DFT results

Hf$_3$Se$_2$ [I4/mmm, no. 139] was studied in rVV10, where its C$_{33}$ equals 55.57 GPa, its C$_{44}$ equals 29.47 GPa and its Voigt-Reuss-Hill Poisson ratio ν$_{VRH}$ equals 0.217.